DFT results

We ran r2SCAN on TaN2 (C2/m) (no spin) and found that its volume is 15.2 Å³/atom.
When Sc₄Fe₃CuSn₄ intermetallic (Pm) is calculated with r2SCAN, the volume is 19.3 Å³/atom.